LaBiO₃ (lanthanum bismuth oxide) (R3c, rhombohedral) by r²SCAN shifted to the HSE06 gap with spin–orbit coupling -> refractive index extrapolated to infinite wavelength 2.25, high-frequency dielectric constant 5.07, index of refraction at 589 nm 2.35, birefringence Δn at long wavelengths 0.044, double refraction for 589 nm light 0.057, V_d 17
Cs₂PbMgI₆ (cesium lead magnesium iodide) (Fm3̄m, cubic) by r²SCAN shifted to the HSE06 gap with spin–orbit coupling -> direct-transition absorption coefficient α(589 nm) 0.00 per μm, η_max of an ideal 0.5 μm thick solar cell (direct transitions only) 7.5 %
MgAu10 (C2/m) by DFT-r2SCAN -> calculated energy gap including spin-orbit interaction 0.00 eV
intermetallic Sc₂CoNiIn₄ (Amm2, orthorhombic) by DFT-r2SCAN -> Sc 3d PDOS at E_F (states/eV/Sc atom) 0.87, Co 3d PDOS at E_F (states/eV/Co atom) 1.19, Ni 3d PDOS at E_F (states/eV/Ni atom) 0.41, In 5s PDOS at E_F (states/eV/In atom) 0.030, In 5p PDOS at E_F (states/eV/In atom) 0.32
intermetallic Ca₆AgIn₃ (P2₁/m, monoclinic) by DFT-r2SCAN -> plasma frequency ω_p 1.67 eV, root-mean-square Fermi velocity 3.12 ×10⁵ m/s, λ × ρ_0 58.0 ×10⁻¹⁶ Ω m², minimum plasma frequency 1.23 eV, maximum plasma frequency 2.27 eV, ρλ product along the best axis 34.5 ×10⁻¹⁶ Ω m²
Zn3MnS4 (Pmn21) by DFT-r2SCAN -> average net Bader charge per Zn atom 0.97 e, average net Bader charge per Mn atom 1.23 e, average net Bader charge per S atom -1.04 e
LaAu2In (P63/mmc) by DFT-r2SCAN (remark: metallic, and in good metals electrons carry most of the heat) -> bulk-to-shear modulus ratio 3.12, longitudinal sound velocity 3.31 km s⁻¹, transverse elastic wave velocity v_t 1.57 km s⁻¹, v_m 1.76 km s⁻¹, θ_D 183 K, minimum lattice thermal conductivity κ_min 0.43 W/m·K
Sr₂Zn(SeO₃)₃ (P1̄, triclinic) by DFT-r2SCAN -> convex hull distance ΔE_hull 0.0 meV/atom, cohesive energy of the solid 4.32 eV/atom, theoretical density 4.55 g/cm^3
intermetallic La₂YMg₃ (P4/mmm, tetragonal) by DFT-r2SCAN -> shortest Y–Mg bond length 3.30 angstrom, shortest La–Mg bond length 3.43 angstrom
intermetallic Pd₃PtAu₁₂ (P4/mmm, tetragonal) by DFT-r2SCAN -> average net Bader charge per Pd atom 0.08 e, average net Bader charge per Pt atom -0.11 e, average net Bader charge per Au atom -0.01 e
BaSc(BO₃)₂ (C2/c, monoclinic) by DFT-r2SCAN -> V_zz at the Ba nucleus 6.30 ×10²¹ V/m², EFG asymmetry parameter η at the Ba site 0.15, Ba NQCC (absolute value) 36.0 MHz, position of the highest-frequency peak in the barium NQR spectrum 18.1 MHz, V_zz at the Sc nucleus -2.37 ×10²¹ V/m², EFG asymmetry parameter η at the Sc site 0.47
intermetallic CrNi₇ (P6̄m2, hexagonal) by DFT-r2SCAN -> R(450 nm) 57 %, R(550 nm) 65 %, R(633 nm) 68 %, R(650 nm) 69 %